DFT results

Task: estimate the HSE06 result for InAl2P3 (P61).
Answer: volume 22.0 Å³ per atom

Q: What does r²SCAN+rVV10 give for TaI3Br (P-1)?
A: The volume is 34.9 Å³ per atom.